Computed values

| compound | symmetry | system | functional | remark | total energy with respect to the R3m configuration with 14% unlike-atom pairs [meV/atom] |
|---|---|---|---|---|---|
| Al4Ga3As7 | No. 160 | R3m-ordered, unlike-pair fraction 29% | LDA | doubtful: it includes the strain energy of another functional's geometry | 0.833 |